Computed values

Crystal & Space group & System & Theory & Calculated Eg [eV] \\
\hline
YRhO3 & Pnma & - & GGA-PBEsol & 0.84 \\
Sr2Bi2S5 & Pnma & - & HSE06+D3 & 1.79 \\
MgGa2SnN4 & I-42m & - & DD-r²SCANH with spin-orbit coupling & 2.80 \\
ZnAlAsSe & R3m & start: r²SCAN & GW (G0W0@r²SCAN) & 2.76 \\
Mg(HSeO3)2 & P21/c & - & HSE & 5.90 \\
YPt8P2 & C2/m & - & r²SCAN & 0.00 \\
HfSnO4 & Cmmm & - & DD-r²SCANH with spin-orbit coupling & 5.21 \\
LiInSi2O6 clinopyroxene & - & - & HSE & 5.68 \\